With HSE06 hybrid DFT, we obtain for Ni replacing B in c-BN (charge 0, spin 3/2, about Td symmetry, nucleus: B with 4 N at 1.56 Å, 3.61 Å from the atom with the most spin, mean of 6 alike) (remark: in a test radical the isotropic part was over 25% off the all-electron value) an isotropic ¹¹B hyperfine coupling constant of -0.14 MHz and an A_dip(¹¹B) (A∥ = A_iso + 2A_dip) of 0.48 MHz.

With r2SCAN on HSE06 geometries, we obtain for a N self-interstitial adjacent to B replacing Al in wurtzite AlN (charge +2, spin 1/2, about Cs symmetry, nucleus: B with 3 N at 1.45 to 1.47 Å, part of the defect, 1.45 Å from the atom with the most spin) (remark: in a test radical the isotropic part was over 25% off the all-electron value) an isotropic ¹¹B hyperfine coupling constant of -24.0 MHz and an A_dip(¹¹B) (A∥ = A_iso + 2A_dip) of 2.19 MHz.